Calculated properties

| formula | case | theory | remark | ¹¹⁵In nuclear quadrupole coupling constant (C_Q) [MHz] |
|---|---|---|---|---|
| amorphous InGaZnO4 of low density (5.24 g/cm³) | In atom (bonded to 5 O; to 6 O without the defect; 3.53 Å from the defect) at interstitial H (charge -1; as H on metal; nearest metals In at 1.7 Å, Ga at 2.7 Å, Zn at 3.0 Å, Zn at 3.3 Å and Ga at 3.5 Å) | LAK on r2SCAN geometries | such values missed their lab check, which had only other elements; a learned potential made the glass; usually not the lowest form at this charge | -189 |